According to r²SCAN+rVV10, a freestanding Hf0.5Zr0.5O2 membrane with (100) faces and 7 cation layers, derived from the antipolar orthorhombic Pbca polymorph (indexed with a = 10.0 Å, b = 5.2 Å, c = 5.1 Å, alternating Hf/Zr layers, no adsorbates) (remark: not checked against measurements) has an average cation Bader charge in cation layer 7 (counted from the surface with the higher vacuum level) of 2.58 e.
At the r²SCAN+rVV10 level, a Pca2_1 ZrO2 (011) slab in vacuum (7 cation layers) (polar axis: c, adsorbates: none) (remark: not checked against measurements; it may have no barrier to the lower form; only metastable) shows a mean cation Bader charge QB in cation layer 7 from the positively polarised surface of 2.62 e.
According to r²SCAN+rVV10, a vacuum-separated HfO2 (100) slab containing 8 cation planes and constructed from the tetragonal structure (space group P42/nmc) (Miller indices referred to a 3.6 × 3.6 × 5.2 Å cell, 4 H2O adsorbed per 37 Å² surface cell on each side) (remark: not checked against measurements; it may have no barrier to the lower form; some molecules are loosely bound and turn easily; sensitive to the arrangement of H; only metastable) has an average cation Bader charge in cation layer 7 (counted from the surface with the higher vacuum level) of 2.68 e and an average cation Bader charge in cation layer 8 (counted from the surface with the higher vacuum level) of 2.64 e.